{"compound": "ZrAuZn2", "space_group": "Fm-3m", "method": "r2SCAN+SOC", "average DOS within approximately ±0.2 eV of the Fermi level [states/eV per atom]": 0.482, "mean carrier speed at the Fermi energy [10⁵ m/s]": 4.624}
{"compound": "Zr2Pt2Ga", "space_group": "C2/c", "method": "LDA", "average DOS within approximately ±0.2 eV of the Fermi level [states/eV per atom]": 0.794}
{"compound": "ThCd2", "space_group": "P6/mmm", "method": "HSE06", "remark": "doubtful", "average DOS within approximately ±0.2 eV of the Fermi level [states/eV per atom]": 0.720, "mean carrier speed at the Fermi energy [10⁵ m/s]": 4.925}
{"compound": "PtAu3", "space_group": "R-3m", "system": "(11-20) surface, 4.3 Å film", "method": "LDA", "remark": "doubtful", "average DOS within approximately ±0.2 eV of the Fermi level [states/eV per atom]": 0.757}
{"compound": "Y2GeSb", "system": "(001) film, about 8 Å thick (on the ordered crystal's own axes), with Lu for the outermost Y", "method": "GAM", "average DOS within approximately ±0.2 eV of the Fermi level [states/eV per atom]": 0.590}
{"compound": "BaAu2InSn", "system": "(100)-oriented slab, ~9 Å thick, outermost Au replaced by Pt", "method": "LDA", "remark": "doubtful", "average DOS within approximately ±0.2 eV of the Fermi level [states/eV per atom]": 0.661}
{"compound": "Zr8NO2", "system": "(10-10)-oriented slab, thickness t ≈ 12 Å (ordered-cell indices), Se substitution at the outermost O sites", "method": "HSEsol", "average DOS within approximately ±0.2 eV of the Fermi level [states/eV per atom]": 0.599}
{"compound": "SrMgZn2Ge2", "space_group": "P-3m1", "method": "LDA", "average DOS within approximately ±0.2 eV of the Fermi level [states/eV per atom]": 0.169}
{"compound": "TiTaNbRh", "space_group": "F-43m", "method": "HSEsol", "average DOS within approximately ±0.2 eV of the Fermi level [states/eV per atom]": 0.813, "mean carrier speed at the Fermi energy [10⁵ m/s]": 3.931}
{"compound": "ordered Zr0.5Ti0.5Ge0.5Si1.5 (100)", "space_group": "C2", "system": "6.5 Å thin film", "method": "r2SCAN+rVV10", "average DOS within approximately ±0.2 eV of the Fermi level [states/eV per atom]": 0.545}
{"compound": "Cu5Ge (100)", "space_group": "C2/m", "system": "7.6 Å thin film", "method": "r2SCAN+SOC", "remark": "doubtful", "average DOS within approximately ±0.2 eV of the Fermi level [states/eV per atom]": 0.256}
{"compound": "Co3NiCu3 (11-20)", "space_group": "R3m", "system": "3.7 Å thin film", "method": "PBEsol", "average DOS within approximately ±0.2 eV of the Fermi level [states/eV per atom]": 1.172, "spin polarization near the Fermi level [%]": -71.36, "maximum site-projected spin moment [μ_B]": 1.921}
{"compound": "Co3Pd3Ni", "space_group": "R3m", "method": "PBEsol", "average DOS within approximately ±0.2 eV of the Fermi level [states/eV per atom]": 1.273, "spin polarization near the Fermi level [%]": -66.96, "maximum site-projected spin moment [μ_B]": 1.849}
{"compound": "Heusler ScPd2Al", "space_group": "Fm-3m", "system": "(110) surface, 11.1 Å film", "method": "PBEsol", "average DOS within approximately ±0.2 eV of the Fermi level [states/eV per atom]": 0.598}
{"compound": "Hf3RuPd2 (110)", "space_group": "P4/mmm", "system": "4.5 Å thin film", "method": "HSE06", "average DOS within approximately ±0.2 eV of the Fermi level [states/eV per atom]": 0.614}
{"compound": "PtBiS (001)", "space_group": "P213", "system": "9.4 Å thin film", "method": "PBEsol", "average DOS within approximately ±0.2 eV of the Fermi level [states/eV per atom]": 0.362}
{"compound": "HfIrCoIn", "space_group": "F-43m", "method": "HSEsol", "average DOS within approximately ±0.2 eV of the Fermi level [states/eV per atom]": 0.260, "spin polarization near the Fermi level [%]": 80.43, "maximum site-projected spin moment [μ_B]": 1.596}
{"compound": "SrMg2Y (110)", "space_group": "P4/mmm", "system": "13.9 Å thin film", "method": "r2SCAN", "average DOS within approximately ±0.2 eV of the Fermi level [states/eV per atom]": 1.105}
{"compound": "Ti3Ru3Ni2Al2", "space_group": "Amm2", "method": "vdW-DF2", "average DOS within approximately ±0.2 eV of the Fermi level [states/eV per atom]": 0.740}
{"compound": "Ta6VFe (100)", "space_group": "I4/mmm", "system": "6.7 Å thin film", "method": "GAM", "remark": "doubtful", "average DOS within approximately ±0.2 eV of the Fermi level [states/eV per atom]": 1.353}
{"compound": "Ti2In5", "space_group": "P4/mbm", "system": "(100) surface, 9.9 Å film", "method": "r2SCAN", "average DOS within approximately ±0.2 eV of the Fermi level [states/eV per atom]": 0.835}
{"compound": "IrRh4Al5 (110)", "space_group": "P4/mmm", "system": "8.4 Å thin film", "method": "TASK", "average DOS within approximately ±0.2 eV of the Fermi level [states/eV per atom]": 0.359}
{"compound": "CaMg2Ir", "space_group": "Cmcm", "method": "HSE06", "average DOS within approximately ±0.2 eV of the Fermi level [states/eV per atom]": 0.358}
{"compound": "Nb5Mo4 (110)", "space_group": "I4/mmm", "system": "20.4 Å thin film", "method": "r2SCAN", "average DOS within approximately ±0.2 eV of the Fermi level [states/eV per atom]": 0.768}